First-principles data

formula  system  method  min. Al-Ni bond distance [Å]  largest bond length d(Al–Ni) [Å]  Al-Al bond distance [Å]  surface–adsorbate Al–N bond length [Å]
bare, unpassivated (110) NiAl  surface Al atom (bonded to 6 Ni and 2 Al, and to N of the adsorbate; 0.2 Å above the adsorbate-free surface's top heavy atom) beside intact adsorbed tBuNH2, adsorbate coverage of 1.08 per nm²  r2SCAN+rVV10  2.50  2.72  2.89  2.10